Pt5Cu [Cmmm] | PET-OMat-S (machine-learned potential) (remark: without LO-TO splitting) | highest zone-center phonon 190 cm-1
NiCoB [Fdd2, no. 43] | DFT-PBEsol | elastic Debye temperature 532.2 K
ZrBe2 [P6/mmm, no. 191], (10-11)-oriented surface, 9.2 Å film | DFT-PBEsol (remark: doubtful: the cells may differ in a second way, such as a distortion that only some of them made, so their differences needn't come from the stated change) | work function 3.6 eV
AlLi5S4 [P2_1/m, no. 11], Ge dopant on an Al site, 1 in 4 | WC (remark: doubtful: it includes the strain energy of another functional's geometry) | substitution energy 3.0 eV
CuBa2Si2O7 [P-42_1m, no. 113], Sb dopant on a Si site, 1 in 8 | DFT (r2SCAN) | net spin moment of the cell 3 μB | largest spin moment on one atom 0.631 μB
TaAg3SSe3 [R3m, no. 160] | DFT-PBEsol | formation energy -0.4 eV/atom
AgPt5Mg6, (001) slab, about 14 Å thick ({101} on the underlying tetragonal axes), with In for the outermost Mg | HISS | work function 4.6 eV
Ag6Au2Sb [Immm, no. 71], (010)-oriented surface, 17.4 Å film | r2SCAN+rVV10 | surface energy 1.2 J/m2